{"compound": "monoclinic C₁₀H₉ClCuN₂O₅", "space_group": "C2/m, no. 12", "method": "r²SCAN+rVV10 shifted to the HSE06 gap", "refractive index at 589 nm for light polarized at 9° to a": 1.55, "refractive index at 589 nm for light polarized along b": 1.86, "index of refraction at 589 nm almost perpendicular to the ab-plane": 1.99}